Calculated properties

reaction Ir(acac)(CO)2(g) + 15/4 O2(g) → Ir(s) + 3 CO2(g) + 4 CO(g) + 2 H2(g) + 3/2 H2O(g), acac: acetylacetonate; CCSD(T) with measured sublimation enthalpies; enthalpy change of the reaction at 298 K: -13.71 eV
a-In₂O₃, O atom (bonded to 4 In; 3.25 Å from the defect) at an O vacancy holding two H (charge +2; as one H on metal and a hydroxyl; the missing O was bonded to 4 In; nearest metals In at 2.0 Å, In at 2.1 Å, In at 2.7 Å, In at 2.8 Å and In at 3.8 Å); LAK on r2SCAN geometries (remark: such values missed their lab check; a learned potential made the glass); ¹⁷O QCC (C_Q): 2.16 MHz
zinc blende ZnO with Li on 16.7% of the cation sites and B on 16.7% of the cation sites, stress-free, one quasi-random Zn32Li8B8O48 cell; HSE06 on r2SCAN+rVV10 geometries (remark: this method missed its lab check); calculated VBM–CBM gap (counting any defect levels): 3.12 eV
zinc-blende SiGe (F4̄3m), phosphorus substituting for germanium complexed with a silicon vacancy defect, an ordered alloy, charge 0, spin 1/2, about Cs symmetry, nucleus: Si with 4 Ge at 2.40 Å, 6.08 Å from the atom with the most spin; DD-PBE0 on HSE06 geometries (remark: the isotropic part lacks core polarization); isotropic ²⁹Si hyperfine parameter A_iso: -12.1 MHz; ²⁹Si dipolar hyperfine coupling T (A∥ = a_iso + 2T): -2.03 MHz
isolated neutral Se–Sr diatomic system, lowest electronic state found, relative to the separate atoms; scalar-relativistic MP2 (remark: not checked against measurements); E_int at R = 0.8 Å: 392.6 eV; E_int at R = 0.9 Å: 254.3 eV; E_int at R = 1 Å: 169.7 eV; E_int at R = 1.1 Å: 114.4 eV; E_int at R = 1.2 Å: 77.20 eV; E_int at R = 1.3 Å: 51.97 eV
gas-phase reaction Zr(NHiPr)(NMe2)3 → Zr(NH2)(NMe2)3 + propene; PBE0-D3(BJ) (remark: not checked against measurements); one-step activation enthalpy at 298 K: 271.5 kJ/mol; one-step entropy change on activation at 298 K and 1 bar: -8 J/(mol K)
Si₃N₄(0001) (β phase, clean surface), band of the N-C stretch of CH2 bonded to C and N (mixed with the N-C stretch of CH3 bonded to N; skeletal bend at Si bonded to four N; the highest in wavenumber of 3 such; one mode per cell) at the reacting site after the step Hf(NEtMe)4 → Hf(NEtMe)3* + NEtMe*, 1.5 nm² cell; DFT (PBEsol) (remark: such values missed their lab check in r2SCAN+rVV10; the product may have lower forms); band position (harmonic approximation): 1193 1/cm
bare NiAl (110) substrate, surface Al atom (bonded to 6 Ni and 2 Al, and to F of the adsorbate; 0.2 Å above the adsorbate-free surface's top heavy atom; one of 2 alike) beside intact adsorbed TiF4, coverage 1.08 per nm²; RPBE ΔSCF on r2SCAN+rVV10 geometries (remark: its lab check passed, but had no case like this); Al 2p3/2 core-level shift with respect to the substrate line: 0.55 eV
InGaZnO₄ (amorphous, low density, 4.75 g/cm³), O atom (bonded to 1 In and 2 Zn; 3.47 Å from the defect) at an O vacancy holding two H (charge 0; as two H on metals; the missing O was bonded to 2 In, 1 Ga and 1 Zn; nearest metals In at 2.0 Å, Ga at 2.3 Å, In at 2.5 Å, Zn at 2.5 Å and Zn at 3.4 Å); HSE06 on r2SCAN geometries (remark: such values missed their lab check; a learned potential made the glass); ¹⁷O QCC (C_Q): 6.18 MHz
non-crystalline Al₂O₃ with 7.2 surface OH groups per square nanometer, reaction [C4H12NSi]* + Mo(CO)6 → [C4H12NSi]Mo(CO)5* + CO at a full inhibitor layer of bis(dimethylamino)dimethylsilane (bound by SiMe2(NMe2)2 + H* → SiC4H12N* + C2H7N; 1.8 per nm²), 1.11 nm² cell; r2SCAN+rVV10 (remark: not checked against measurements; one patch of a glass that a learned potential made; the slab has a lower form); reaction energy from the separated reactants to the adsorbed products: 0.42 eV; reaction energy from the separated reactants to the separated products: 0.60 eV
gas-phase dissociative ionization e⁻ + InMe(NCO) → In(NCO)⁺ + CH3 + 2 e⁻; r2SCAN-D4//ωB97X-D3(BJ) (remark: not checked against measurements); thermodynamic energy threshold E_thr at 0 K: 9.98 eV
elementary step SiHCH₃* + * → CH₃* + SiH* on Si-terminated TiSi₂(111) in the C54 phase; r2SCAN+rVV10//rev-vdW-DF2 (remark: the same calculation in rev-vdW-DF2 missed its lab check); activation barrier relative to the adsorbed reactant: 1.50 eV
clean Si(001)-2x1, rebonded SB-stepped, reaction Si2H6(g) → Si2H5* + H* (dissociative adsorption) at the two atoms of the upper terrace's last dimer (bare Si and bare Si), 4.73 nm² cell; transition-state theory on RPBE//r2SCAN+rVV10 (remark: r2SCAN+rVV10 missed its lab check on barriers; the steps were kept buckled, though a level form with spins is lower in some methods); log10 r (r in s⁻¹ per free site), from the gas phase at 1 Torr and 400 °C: -0.6; log10 r (r in s⁻¹ per free site), from the gas phase at 1 Torr and 600 °C: 0.0; log10 r (r in s⁻¹ per free site), from the gas phase at 1 Torr and 800 °C: 0.3; log10 r (r in s⁻¹ per free site), from the gas phase at 1 Torr and 1000 °C: 0.6
VOCl₃ + SiH₄ → VO(SiH₃)Cl₂ + HCl (silylation, gas phase); CCSD(T)//ωB97X-D3(BJ) (remark: not checked against measurements; a species has a lower, rearranged form); ΔHr(T = 298 K): 93.4 kJ/mol
a-In–Ga–Zn–O with cation ratio In:Ga:Zn = 10:1:1, O atom (neighbours In at 2.03 Å (which has 4 O), In at 2.15 Å (5 O), In at 2.36 Å (6 O); 1.37 Å from the defect) at an O vacancy (charge +2; the missing O was bonded to 3 In; nearest metals In at 2.1 Å, In at 2.3 Å, In at 2.5 Å, In at 2.9 Å and In at 3.4 Å); HSE06 ΔSCF on r2SCAN geometries (remark: not checked against measurements; a learned potential made the glass; without the cell's charged background, about 0.2 eV higher per unit of positive charge); O 1s BE shift vs. mean O BE of the defect-free film: 0.30 eV
SiO2 on Si(001) (model 3), O atom (bonded to 2 Si at 1.63 to 1.65 Å with an angle of 133°; 3.0 Å from the defect's centre; 1.4 Å into the amorphous SiO2 from the interface) at a Si dangling bond (backed by three Si, a centre of the Pb family) with P in place of the Si (charge 0; 0.8 Å into the Si from the interface) in a stack; HSE06 ΔSCF (remark: atoms' shifts narrowly missed their lab check; one small model of the interface); O 1s core-level shift (CLS) referenced to the same atom in the defect-free cell: 0.04 eV
an isolated pair of neutral Kr and Ba atoms, lowest electronic state found, relative to the separate atoms; scalar-relativistic CCSD(T) (remark: not checked against measurements); E_int at R = 1.5 Å: 50.51 eV; E_int at R = 1.6 Å: 36.49 eV; E_int at R = 1.8 Å: 19.37 eV; E_int at R = 2 Å: 10.36 eV; E_int at R = 2.2 Å: 5.509 eV; E_int at R = 2.4 Å: 2.908 eV
MoO₂I₂* + Al* → MoO₂I* + AlI* on Mo(321) (5.4 Al/nm² precoverage), 1.11 nm² cell; harmonic transition-state theory on RPBE//rev-vdW-DF2 (remark: it may split as it lands; may be too fast, as any rise to the separated fragments isn't counted); log10 of the site-normalized forward rate constant in s⁻¹ at unit coverages, 200 °C: 11.2; log10 of the site-normalized forward rate constant in s⁻¹ at unit coverages, 300 °C: 11.5; log10 of the site-normalized forward rate constant in s⁻¹ at unit coverages, 400 °C: 11.6
CH₂C(NH₂)NH₂ adsorbed on the Ni/Si-terminated NiSi(111) surface; RPBE//rev-vdW-DF2 (remark: the same calculation in rev-vdW-DF2 missed its lab check); Ead (negative = bound): -1.13 eV; formation energy w.r.t. CH₄(g) + NH₃(g) + H₂(g): 2.49 eV
diamond-cubic Ge (Fd-3m), vacancy of Ge next to a vacancy of Ge, at the measured lattice, charge -2, spin 1, about C2h symmetry, nucleus: Ge with 3 Ge at 2.48 to 2.52 Å, with the most spin, mean of 4 alike; hybrid DFT (HSE06) (remark: the ground state is unsure; probably depends on the cell's size; the isotropic part lacks core polarization); ⁷³Ge A-tensor principal component with the smallest absolute value: -58.0 MHz; ⁷³Ge A-tensor principal component (second largest in magnitude): -58.5 MHz; ⁷³Ge A-tensor eigenvalue of largest magnitude: -67.7 MHz
[Ni(C₃H₂O₄)₂(H₂O)₂]2− in water, octahedral, triplet, ligand bound by 4 carboxyl O; ligand, in any protonation state: malonate; B3LYP-D4/C-PCM with 12 explicit outer waters; mean nickel–carboxyl oxygen bond length: 2.058 Å; mean Ni–O(H2O) bond length: 2.123 Å; number of H-bonds donated to outer-shell waters: 4; nHB accepted from outer-shell waters: 10
reaction Pt(MeCp)(CH3)3* + H* → Pt(CH3)3* + MeCpH* on Si-terminated PtSi(011) (axes b < a < c), MeCpH: 1-methylcyclopentadiene; rev-vdW-DF2 (remark: the saddle is only one stage's, and another may be higher; a much lower path may exist; DFT didn't follow the whole path); d(Pt–C) at the transition state for the bond being cleaved: 2.24 Å; C-H bond length in the transition state (forming bond): 1.70 Å; magnitude of the TS imaginary frequency with the slab atoms held fixed: 549 1/cm; net QTAIM charge on the adsorbate in the transition state: -0.62 e; ZPE difference between transition state and initial state: -0.07 eV
low quartz (SiO₂), aluminum substituting for silicon, charge 0, spin 1/2, about C1 symmetry, nucleus: O with 1 Si at 1.60 Å and 1 Al at 1.71 Å, 2.67 Å from the atom with the most spin; hybrid DFT (HSE06) (remark: HSE06, which gave the structure, may spread the hole too far); ¹⁷O HFC principal value Aii (lowest in magnitude): 4.78 MHz; principal component of A(¹⁷O) with the second-largest magnitude: 5.12 MHz; largest-magnitude principal value of the ¹⁷O hyperfine tensor: -61.0 MHz; core-polarization contribution to the ¹⁷O isotropic hyperfine coupling constant: 18.3 MHz
an adlayer of atomic Br on Si-terminated Mo3Si(110), 1.35 nm² cell; optB88-vdW//rev-vdW-DF2 (remark: not checked against measurements; the surface itself rearranges; lies above a mixture of thinner and denser layers in rev-vdW-DF2); average formation energy per adsorbed species at 9.6 per square nanometre, relative to Br₂ in the gas phase: -1.33 eV
ScGe₂ (Cmcm); DFT (PBEsol) (remark: not checked against measurements); total Fermi surface area, summed over both spins: 24.5 Å⁻²; mean Fermi velocity vF: 7.90 ×10⁵ m/s; density of states at the Fermi level: 0.374 states/(eV atom)
surface reaction CH₂C(ads) + O(ads) → CHC(ads) + OH(ads) on Pt(111); RPBE//rev-vdW-DF2 (remark: not checked against measurements); ΔE of reaction with adsorbates at infinite separation: 0.93 eV
H₂* + Cl* → HCl* + H* on the silicon-terminated (112) surface of tetragonal MoSi₂; harmonic transition-state theory on r2SCAN+rVV10//rev-vdW-DF2 (remark: the same calculation in rev-vdW-DF2 missed its lab check on barriers); log10 of the site-normalized forward rate constant in s⁻¹ at unit coverages, 200 °C: -2.3; log10 of the site-normalized forward rate constant in s⁻¹ at unit coverages, 300 °C: -0.3; log10 of the site-normalized forward rate constant in s⁻¹ at unit coverages, 400 °C: 1.1; log10 of the reverse rate constant in s⁻¹ at 300 °C, per site at unit coverages: 8.5
the reaction Ru(C2H5)Cp(CO)2(g) → Ru(s) + 11/2 C(s) + CO2(g) + 5/2 CH4(g); rev-vdW-DF2 (remark: this method missed its lab check, putting depositions too far uphill); ΔE_elec of reaction: -3.80 eV; reaction free energy ΔG(T = 200 °C, pi = 1 bar for each gas): -5.16 eV; reaction free energy ΔG(T = 300 °C, pi = 1 bar for each gas): -5.42 eV; reaction free energy ΔG(T = 400 °C, pi = 1 bar for each gas): -5.66 eV
ω-WB₂; r2SCAN+rVV10//rev-vdW-DF2 (remark: not checked against measurements); free energy of formation at 200 °C from harmonic phonons: -0.349 eV/atom; free energy of formation at 300 °C from harmonic phonons: -0.350 eV/atom; free energy of formation at 400 °C from harmonic phonons: -0.351 eV/atom
the gas-phase ligand exchange SiHCl3 + AlH3 → SiH2Cl2 + AlH2Cl; PBE0-D3(BJ)//ωB97X-D3(BJ) (remark: not checked against measurements); activation enthalpy ΔH‡ at 298 K for the singlet pathway from isolated reactants: -7.6 kJ/mol
the gas-phase dissociative ionization e⁻ + SbCl3(NH3) → SbCl2(NH3)⁺ + Cl + 2 e⁻; PBE0-D3(BJ)//ωB97X-D3(BJ) (remark: not checked against measurements); thermodynamic energy threshold E_thr at 0 K: 9.95 eV
an extra Be atom in amorphous Ta2N, relaxed from the largest voids, mean over sites; PBEsol on r2SCAN geometries (remark: not checked against measurements; a learned potential made the glass; the glass settled further at some sites); heat of solution relative to bulk Be: -0.32 eV